Simulation summary

Formula; Case; Functional; dTS(C–S) of the bond cleaved in the reaction [Å]; Lower bound on the magnitude of the imaginary vibrational frequency at the transition state [cm⁻¹]
bare W(110); "reaction BuSH → C4H9* + S* + H* (in which further bonds part too; BuSH = butanethiol), 1.13 nm² cell"; r²SCAN+rVV10; 2.27; 338